Q: What does rev-vdW-DF2 give for the surface step HCOOH* + Br* → HCOO* + HBr* on an Mo(321) slab carrying 6.3 preadsorbed Br atoms per nm² (surface cell area 1.11 nm²) (remark: this method missed its lab check on clean surfaces' barriers; the layer rearranges into a higher form than its reference, and a lower one may exist; it binds differently on the clean surface)?
A: The TS energy shift, covered minus clean surface, gas-referenced is 1.53 eV.

Task: estimate the r²SCAN+rVV10//rev-vdW-DF2 result for the reaction Ir(C2H4)2(Cp)* → Ir(C2H4)(Cp)* + C2H4* on Ir(111) precovered with 1.9 (Cp) per nm² (1.61 nm² cell) (remark: the same calculation in rev-vdW-DF2 missed its lab check on clean surfaces' barriers; the layer has a lower arrangement that the search missed; the barrier may be too high, as the path starts above the reactants' lowest state; it binds differently on the clean surface; the clean surface's value is doubtful).
Answer: TS energy shift, covered minus clean surface, gas-referenced 0.27 eV

Task: estimate the rev-vdW-DF2 result for the reaction Ni(acac)2* → Ni(acac)* + acac* on Ni/Si-terminated NiSi(111) precovered with 7.8 Ni per nm² (1.54 nm² cell, acac: acetylacetonate) (remark: this method missed its lab check on clean surfaces' barriers; the surface itself rearranges; DFT didn't follow the whole path; the clean surface's value is doubtful; it binds differently on the clean surface).
Answer: TS energy shift, covered minus clean surface, gas-referenced 0.36 eV

Task: estimate the optB88-vdW//rev-vdW-DF2 result for H transfer to the surface (SiH2Cl2* → SiHCl2* + H*) on the Si-terminated Mo3Si(110) slab with a preadsorbed O layer of 17.0 atoms nm⁻² (surface cell area 1.35 nm²) (remark: the same calculation in rev-vdW-DF2 missed its lab check on clean surfaces' barriers; the layer has a lower arrangement that the search missed; the barrier may be too high, as the path starts above the reactants' lowest state; the surface itself rearranges; counts from the reactant's rearranged layer; the top may be too high, as its layer is in a higher form than the reactant's; the search may have missed a lower arrangement of the layer; may include a further rebuilding of the surface; it binds differently on the clean surface).
Answer: TS energy shift, covered minus clean surface, gas-referenced 7.21 eV

Task: estimate the r²SCAN+rVV10//rev-vdW-DF2 result for the reaction AlCl3* → AlCl2* + Cl* on Al/Ni-terminated NiAl(110) precovered with 3.7 (Cp) per nm² (1.64 nm² cell) (remark: the same calculation in rev-vdW-DF2 missed its lab check on clean surfaces' barriers; the saddle has no imaginary mode on a rigid slab; it binds differently on the clean surface; the clean surface's cell may differ in width).
Answer: TS energy shift, covered minus clean surface, gas-referenced 1.29 eV

Task: estimate the r²SCAN+rVV10//rev-vdW-DF2 result for the reaction Ru(C2H5)Cp(CO)2* → Ru(C2H5)Cp(CO)* + CO* on Ru(10-15) precovered with 8.9 NH per nm² (surface cell area 1.69 nm²) (remark: the same calculation in rev-vdW-DF2 missed its lab check on clean surfaces' barriers; it binds differently on the clean surface).
Answer: TS energy shift, covered minus clean surface, gas-referenced 2.24 eV

Q: What does optB88-vdW//rev-vdW-DF2 give for the reaction Rh(cod)(Cp)* → Rh(Cp)* + cod* on Rh(111) precovered with 1.3 (Cp) per nm² (1.57 nm² cell, cod: 1,5-cyclooctadiene) (remark: the same calculation in rev-vdW-DF2 missed its lab check on clean surfaces' barriers; DFT didn't follow the whole path; the clean surface's value is doubtful)?
A: The TS energy shift, covered minus clean surface, gas-referenced is 0.22 eV.

Task: estimate the rev-vdW-DF2 result for Cl transfer to the surface (SiCl4* → SiCl3* + Cl*) on the Si-terminated CoSi2(111) slab with a preadsorbed Co layer of 5.4 atoms nm⁻² (surface cell area 1.12 nm²) (remark: this method missed its lab check on clean surfaces' barriers; the program warned about an electronic state; the saddle is mainly another motion than the bond's breaking; it binds differently on the clean surface).
Answer: TS energy shift, covered minus clean surface, gas-referenced -1.43 eV

Task: estimate the rev-vdW-DF2 result for the reaction Si3H8* → SiH3SiH2* + SiH3* on Ru/Si-terminated CsCl-type RuSi(110) precovered with 2.1 tmm per nm² (0.97 nm² cell, tmm: trimethylenemethane) (remark: this method missed its lab check on clean surfaces' barriers; the barrier may be far too high, as the path may not begin at the reactant's lowest pose; the layer rearranges into a higher form than its reference, and a lower one may exist; the clean surface was searched harder than the layer).
Answer: TS energy shift, covered minus clean surface, gas-referenced 1.12 eV

Task: estimate the RPBE//rev-vdW-DF2 result for the reaction Co(iPr-amd)2* → Co(CH3CH(CH2)NC(CH3)NCH(CH3)CH3)(iPr-amd)* + H* on Co/Si-terminated CoSi(100) precovered with 14.1 Si per nm² (1.56 nm² cell, iPr-amd: N,N'-diisopropylacetamidinate) (remark: the surface itself rearranges; the clean surface was searched harder than the layer; DFT didn't follow the whole path; may be bound too weakly, as this method favours another spin; it binds differently on the clean surface).
Answer: TS energy shift, covered minus clean surface, gas-referenced 2.51 eV

Task: estimate the RPBE//rev-vdW-DF2 result for the reaction Ru(chd)(CO)3* → Ru(CO)3* + chd* on Al-terminated RuAl(100) precovered with 6.2 CH3 per nm² (1.61 nm² cell, chd: 1,3-cyclohexadiene) (remark: the clean surface's value is doubtful; DFT didn't follow the whole path; it binds differently on the clean surface).
Answer: TS energy shift, covered minus clean surface, gas-referenced 1.90 eV

Q: What does optB88-vdW//rev-vdW-DF2 give for the reaction H2* → 2 H* on Al-terminated Al3Ti(110) precovered with 21.4 H per nm² (surface cell area 1.4 nm²) (remark: the same calculation in rev-vdW-DF2 missed its lab check on clean surfaces' barriers; the barrier may be too high, as the path starts above the reactants' lowest state; the layer rearranges into a higher form than its reference, and a lower one may exist; DFT didn't follow the whole path; the clean surface's value is doubtful; it binds differently on the clean surface)?
A: The TS energy shift, covered minus clean surface, gas-referenced is 1.13 eV.

Task: estimate the r²SCAN+rVV10//rev-vdW-DF2 result for the reaction MoH2Cp2* → MoH2(cyclo[CCHCHCHCH])(Cp)* + H* on Si-terminated tetragonal MoSi2(112) precovered with 7.3 H per nm² (1.65 nm² cell) (remark: the same calculation in rev-vdW-DF2 missed its lab check on clean surfaces' barriers; the clean surface's value is doubtful).
Answer: TS energy shift, covered minus clean surface, gas-referenced -0.23 eV

Task: estimate the r²SCAN+rVV10//rev-vdW-DF2 result for the reaction Cu(hfac)(vtms)* → Cu(vtms)* + hfac* on Al-terminated θ-CuAl2(001) precovered with 1.6 hfac per nm² (1.83 nm² cell, hfac: hexafluoroacetylacetonate, vtms: vinyltrimethylsilane, SiC5H12) (remark: the same calculation in rev-vdW-DF2 missed its lab check on clean surfaces' barriers; the layer rearranges into a higher form than its reference, and a lower one may exist; it binds differently on the clean surface).
Answer: TS energy shift, covered minus clean surface, gas-referenced 1.52 eV

Task: estimate the RPBE//rev-vdW-DF2 result for the reaction SiH3CH3* → CH3* + SiH3* on Ni-terminated δ-Ni2Si(100) (axes b < a < c) precovered with 5.7 CO per nm² (1.05 nm² cell) (remark: the layer rearranges into a higher form than its reference, and a lower one may exist; only an estimate, as no saddle converged; the clean surface's value is doubtful).
Answer: TS energy shift, covered minus clean surface, gas-referenced 1.48 eV

Task: estimate the optB88-vdW//rev-vdW-DF2 result for the reaction Sc(acac)3* → Sc(CH3C(O)CHC(CH2)O)(acac)2* + H* on Al/Sc-terminated Al3Sc(111) precovered with 10.3 Sc per nm² (2.03 nm² cell, acac: acetylacetonate) (remark: the same calculation in rev-vdW-DF2 missed its lab check on clean surfaces' barriers; the surface itself rearranges; it binds differently on the clean surface).
Answer: TS energy shift, covered minus clean surface, gas-referenced -8.89 eV